Simulation summary

Zn3Co2Hf3 in P-62m, no. 189, (10-10) surface plane, film thickness 11.6 Å by HSE06 (remark: doubtful: it includes the strain energy of another functional's geometry) → surface energy σ 2.32 J m⁻²
Mo2Cr3Fe in R-3m, Pb substituting for Mo, 1 in 8 by mTASK (remark: doubtful) → density of states within about 0.4 eV of the Fermi energy 0.851 states/eV per atom, spin polarization P close to the Fermi level 3.60 %, net spin magnetic moment per cell 12.39 Bohr magnetons, maximum spin magnetic moment on a single atom 2.720 Bohr magnetons
RuSc6P2 in P31m, no. 157, Ti atom occupying a Sc lattice site (Ti_Sc) (11-fold site), 1 out of 18 by mBEEF → density of states within about 0.4 eV of the Fermi energy 0.891 states/eV per atom
Cu3Au8 in C2/m, no. 12, neutral interstitial H atom (H_i), 33-atom host supercell by r2SCAN → density of states within about 0.4 eV of the Fermi energy 0.273 states/eV per atom
Zn2PbSnTe4 in P2/m by PBEsol → average distance from Zn to its 6 nearest neighbors 2.873 Å
Pt5Cr, (010) surface slab, ≈12 Å thick, Pt → Ir substitution at the outermost Pt sites by LDA → vacuum work function 5.36 eV
SnAl3Sr2 in R-3m, no. 166, Ca atom occupying a Sr lattice site (Ca_Sr), 1 out of 8 by optB88-vdW → density of states within about 0.4 eV of the Fermi energy 0.422 states/eV per atom
Nb2CN in P3m1, no. 156, (11-20) surface plane, film thickness 7.7 Å by HISS → vacuum work function 3.58 eV
Nb4Te7S in P3m1, no. 156 by r2SCAN+D3(BJ) → formation energy -0.58 eV per atom
Zn5Sc4Ca in P4/mmm, no. 123, (101) surface plane, film thickness 9.9 Å by r2SCAN → density of states within about 0.2 eV of the Fermi energy 0.900 states/eV per atom
HfCuSi2 in P4/nmm, (100) surface, 3.7 Å film by PBEsol → computed bandgap energy 0.00 eV
Ti3NbRu3Co in Amm2 by LDA → density of states within about 0.4 eV of the Fermi energy 0.796 states/eV per atom, spin polarization P close to the Fermi level 5.51 %, maximum spin magnetic moment on a single atom 0.666 Bohr magnetons
CrZn4 in I4/m, (110) surface, 4.2 Å film by r2SCAN → surface energy σ 1.10 J m⁻²
BaSrAu4, (100) film, about 7 Å thick ({11-20} on the underlying hexagonal axes) by PBEsol → vacuum work function 3.34 eV
YSc2Al in P4mm, (110) surface, 4.7 Å film by HSEsol → vacuum work function 3.06 eV
Nb5HfC3N3 in P3m1, no. 156, neutral N vacancy defect (Vac_N) (site 1 of 3), 48-atom supercell, referenced to the pure elements by HSE06 (remark: doubtful: it includes the strain energy of another functional's geometry) → energy of formation 3.01 eV
Cu2InAlO4 in Pmma, neutral In interstitial, 32-atom cell, from the pure elements by HSE06 (remark: doubtful: it includes the strain energy of another functional's geometry) → energy of formation 4.39 eV
Au4Cu3In in C2/m, neutral Au-on-In antisite, 32-atom cell by r2SCAN → average outward relaxation of the first-neighbor shell around the defect -0.018 Å, largest atomic shift in the host crystal 0.057 Å
VZrSe4 in P2_1, no. 4, (100) surface plane, film thickness 11.1 Å by optB88-vdW (remark: doubtful: the cells may differ in a second way, such as a distortion that only some of them made, so their differences needn't come from the stated change) → density of states within about 0.2 eV of the Fermi energy 0.454 states/eV per atom, spin polarization P close to the Fermi level 73.88 %, maximum spin magnetic moment on a single atom 1.082 Bohr magnetons
Sc6Ge2PTe3 in C2/m, no. 12, neutral Sc vacancy defect (Vac_Sc) (site 1 of 2), 36-atom host supercell by r2SCAN → density of states within about 0.4 eV of the Fermi energy 0.226 states/eV per atom
In3Ni2 in P-3m1, no. 164, Ti atom occupying a Ni lattice site (Ti_Ni), 1 out of 12 by HSE06 → density of states within about 0.4 eV of the Fermi energy 0.286 states/eV per atom
InK3Br4 in I4/mmm, no. 139, (100) surface plane, film thickness 9.8 Å by LDA → VBM depth below vacuum 5.08 eV
Mg4In3 in P63/m by AM05 → density of states within about 0.4 eV of the Fermi energy 0.419 states/eV per atom
rhombohedral Bi2Te3 in R-3m, sheet, 2 layers by rev-vdW-DF2 → electron effective mass 0.08 m0
CoIr4Ru4 in I4/mmm, no. 139, (100) surface plane, film thickness 8.0 Å by r2SCAN → net magnetic moment μ 0.32 μB per atom
TiLiRb2Cl6 in P-3m1, no. 164, (10-10) surface plane, film thickness 12.1 Å by PBEsol+DMFT → highest long-lived on-site d-electron moment in the paramagnetic (PM) phase 0.992 Bohr magnetons, largest instantaneous d-shell magnetic moment 1.389 Bohr magnetons
Cd2Zn2S3Se in Cm by MACE-MPA-0 (machine-learned potential) → B_0 55 GPa
W4TaTi in Cmmm, no. 65, (100) surface plane, film thickness 6.7 Å by HSE06 (remark: doubtful: it includes the strain energy of another functional's geometry) → surface energy σ 3.36 J m⁻²
RuB2 in Pmmn, no. 59, vanadium atom occupying a Ru lattice site, 1 out of 8 by BLYP (remark: doubtful: it includes the strain energy of another functional's geometry) → energy of substitution -1.09 eV
MgAl2GeO6 in C2/c, (100) surface, 7.9 Å film by PBEsol → CBM depth below vacuum 4.21 eV
ZnCd4Se2Te3 in Imm2, no. 44, neutral Cd vacancy defect (Vac_Cd) (site 4 of 4), 30-atom supercell, referenced to the pure elements by PBEsol → energy of formation 2.75 eV
Al2Zr2Si2C5 in R-3m, no. 166, Ge atom occupying a C lattice site (Ge_C) (4-fold site), 1 out of 15 by LDA (remark: doubtful: it includes the strain energy of another functional's geometry) → energy of substitution 4.29 eV